* polar orthorhombic (Pca21) HfO2 with Si on 6.25% of the cation sites, with the dopants filling adjacent cation planes in turn, normal to the polar phase's c axis, stress-free, Hf30Si2O64 cell, uniform polarization reversal with the polar and spacer layers swapping roles: HSE06 on r²SCAN+rVV10 geometries (remark: another path to the same state is lower) calculated band gap (at the transition state) 6.37 eV